First-principles data

The etch step (*O)SiF3 + SF4(g) → *OSF3 + SiF4(g) (SF4 breaking the last Si-O back bond; once the site has reacted with 2 HF) on amorphous SiO$_2$ surface with a coverage of 4.1 OH/nm² (four-coordinate Si site, Si-F = 1.56/1.57/1.57 Å and Si-O = 1.60 Å in the initial state, 1.60 Å bond dissociates, 1.45 nm² periodic cell) was studied in r2SCAN+rVV10 (remark: not checked against measurements; one patch of a glass that a learned potential made; one site of one small amorphous model; the surface is metastable, as it has a lower form), where its energy change on adsorption of the intact reactant (negative if bound) equals -0.49 eV, its energy of the separated products relative to the separated reactants equals 0.31 eV, its energy of reaction for the most favourable site examined, with reactants and products at infinite separation equals -0.45 eV and its adsorbed product complex energy with respect to the isolated reactants equals -0.15 eV.

Within r2SCAN+rVV10, the etch step (*Si)2(*SiH)Si(OH) + HBr(g) → (*Si)(*SiH)SiBr(OH) + *SiH (HBr breaking the Si-Si back bond) on Si(100)-(2×1), with one OH and one H on each dimer, and every OH on the same side of the row (1.18 nm² cell) (remark: not checked against measurements) is found to have an energy of adsorption before the reaction step (negative if bound) of -0.51 eV and a ΔE$_{rxn}$ (separated reactants → product) of -0.63 eV.